DFT results

rev-vdW-DF2//r²SCAN+rVV10 predicts that the etch step (*Ge)2(*GeH)Si(OH) + HCl(g) → (*Ge)2(*GeH)SiCl + H2O(g) (HCl replacing OH) on Si0.5Ge0.5(100), with OH on each dimer's Si and H on its Ge, on alternate sides of the row (at the Si that starts bonded to O at 1.66, Ge at 2.39, Ge at 2.39 and Ge at 2.46 Å, whose 1.66 Å bond breaks, 1.22 nm² cell) (remark: not checked against measurements; one random arrangement of the alloy) has an adsorption energy before reaction (negative if bound) of -0.45 eV, a reaction energy (from the separated reactants to the separated products) of -0.24 eV, a reaction energy (from the separated reactants to the adsorbed products, before desorption) of -0.65 eV and a desorption energy of the gaseous product of 0.41 eV.

ωB97X-D3(BJ) gives gaseous Hdmae⁺ (doublet, cation of: 2-dimethylaminoethanol) a Hirshfeld charge on each CH3 group of 0.28 e, a Hirshfeld charge on the N atom of 0.10 e, a least positive Hirshfeld charge on one CH2 group of 0.16 e, a most positive Hirshfeld charge on one CH2 group of 0.19 e, a Hirshfeld charge on the OH group of -0.02 e and a Hirshfeld spin population on each CH3 group of 0.12.

PBE0-D3(BJ) gives gaseous Ti(NMe2)2 a Ti-N distance (centre to ligand) of 1.898 Å, an intrinsic atomic orbital charge on the central Ti of 0.75 e and a Bader charge on the central Ti of 1.22 e.

r²SCAN with HSE06 band edges predicts that a Mg interstitial defect (Mg_i) in zircon-type HfSiO4 (optimal growth conditions for doping, Mg at -1.48 eV on a chemical-potential scale where the pure element is 0) (remark: a lower state may be missing; not checked against measurements) has a formation energy with Fermi level at valence band top (charge +2) of -5.28 eV, a formation energy with Fermi level at valence band top (charge +1) of 0.67 eV, a formation energy with Fermi level at valence band top (charge 0) of 5.35 eV and a formation energy with Fermi level in mid gap of 1.97 eV.

HSE06 on r²SCAN geometries predicts that an O atom (bonded to 3 In and 1 Ga; 2.61 Å from the defect) at an O vacancy holding two H (charge 0; as two H on metals; the missing O was bonded to 2 In, 1 Ga and 1 Zn; nearest metals Ga at 2.0 Å, In at 2.4 Å, Zn at 2.4 Å, In at 2.5 Å and In at 3.2 Å) in amorphous multicomponent oxide with In, Ga and Zn cations in a mole ratio of 4:1:1 (remark: such values missed their lab check; a learned potential made the glass) has a quadrupole coupling C_Q of ¹⁷O of -1.33 MHz.

HISS gives hydrogen interstitial (H_i) in a-In-Ga-Zn-O with In:Ga:Zn = 3:1:2 (remark: a learned potential made the glass; not checked against measurements) a standard deviation over samples of the transition level (+1/-1, between each charge's most stable site, counting only the hydride at -1) of 0.08 eV.

RPBE//rev-vdW-DF2 predicts that the reaction SiH3SiH2SiH2* → SiH3SiH2* + SiH2* on Si-terminated hexagonal MoSi2(10-11) (remark: a bond is so stretched that an adsorbate may be little more than its pieces; the saddle has no imaginary mode on a rigid slab; a lower path, on which other bonds change too, may exist; the barrier may be far too high, as the path may not begin at the reactant's lowest pose) has an activation barrier from the adsorbed reactant of 0.38 eV.

RPBE + Boltzmann transport gives CuS2 (Pnnm) (remark: the same calculation in r2SCAN missed its lab check) a phonon-limited resistivity at 295 K (along a) of 23.1 μΩ cm, a phonon-limited resistivity at 295 K (along b) of 35.2 μΩ cm, a phonon-limited resistivity at 295 K (along c) of 32.1 μΩ cm and a phonon-limited resistivity at 295 K (averaged over directions) of 29.2 μΩ cm.